DFT (r2SCAN) predicts that B1 Co3 Sn1 (Pm3̄m) has a bulk modulus of 188 GPa.
DFT (r2SCAN) predicts that Mo3 Pd5 (Pmm2) has a bulk modulus of 204 GPa.
DFT (r2SCAN) predicts that N1 P3 V5 (P6₃/mcm) has a modulus of rigidity (G) of 102 GPa and an E of 262 GPa.
DFT-PBEsol predicts that Ti2Ag (I4/mmm) has a volume per atom of 17 Å3/atom.
r2SCAN+rVV10 gives N2 Sc2 Zr1 (Immm) a modulus of rigidity (G) of 110 GPa and an E of 271 GPa.
DFT (r2SCAN) gives Bi4 Ge5 O18 Rh1 (Pm) a formation energy from the elements of -1.5 eV per atom.
DFT (LDA) gives Co3 In2 O8 (C2/m) (compare: mixture) a DFT-LDA atomic volume of 10.05 Å3/atom, a LDA formation energy of -1.543 eV per atom and a largest atomic magnetic moment in the local density approximation of 0.32 μ_B.
DFT (r2SCAN) gives Ho1 K1 S2 (R3̄m) (remark: 4f levels left out) a theoretical VBM–CBM gap of 2.7 eV.